| formula | symmetry | theory | mean atomic volume [Å³/atom] |
|---|---|---|---|
| ZrNi4Au | F-43m, cubic | r²SCAN | 13.0 |
| LaAgIn | P-62m | r²SCAN | 25.9 |
| Ca2Ir3Ge | R-3m | r²SCAN | 17.7 |
| Cu2Ag3Au8 | P2/m, monoclinic | r²SCAN | 17.0 |
| Li3PaZr2Se6 | C2/m, monoclinic | r²SCAN | 21.4 |
| HfRu2RhB | P4/mmm | r²SCAN | 13.7 |
| Cu4Au5Zn | P4/mmm, tetragonal | r²SCAN | 14.7 |
| Ba6Ge2I3Cl | C2/m, monoclinic | r²SCAN+rVV10 | 41.4 |
| Sr2InS4 | P-1 | r²SCAN+rVV10 | 25.1 |
| LaRh4In | F-43m, cubic | r²SCAN | 17.8 |
| Tl2RuBrCl5 | Fmm2 | r²SCAN+rVV10 | 25.8 |
| K3Ag(SO4)2 | P-3m1, trigonal | r²SCAN | 14.9 |
| Sr2InGe2 | P4/mbm | r²SCAN | 27.4 |
| SrLa5As6 | C2/m, monoclinic | r²SCAN+rVV10 | 29.7 |
| La5Cu3 | P4/mmm, tetragonal | r²SCAN | 27.8 |
| C12H16Cl6N2O3 | P2/c, monoclinic | r²SCAN+rVV10 | 12.0 |